Crystal  Space group  Method  Result
Ti<sub>2</sub>Mo<sub>2</sub>AlC<sub>3</sub> MAX phase  -  r²SCAN  volume per atom 11.6 Å^3/atom
TlPbLaCl<sub>6</sub>  P-6  r2SCAN, of the electrons alone, at long wavelengths  birefringence Δn 0.006; refractive index n 2.098
CaZnNCl  P-3m1  HSE  theoretical band gap E<sub>g</sub> 2.59 eV
Sr2LaAlO5  Pna21  r²SCAN  theoretical smallest direct band-gap energy E<sub>g</sub>,dir 4.63 eV
Tc<sub>4</sub>Pt<sub>2</sub>H  Cm  time-dependent r2SCAN  TDDFT principal electron energy-loss peak position 29.6 eV
ScTaC<sub>2</sub>  I4<sub>1</sub>/amd  r²SCAN  formation energy per atom -0.81 eV per atom
Hg2Te3O8  C2/c  HSE  high-frequency dielectric constant 3.68; frequency of the lowest-lying optic mode at the zone centre 24 cm^-1; highest Γ-point phonon frequency including LO–TO splitting 782 cm^-1
CsAu2PS4  I222  r²SCAN  r2SCAN electronic dielectric constant 4.94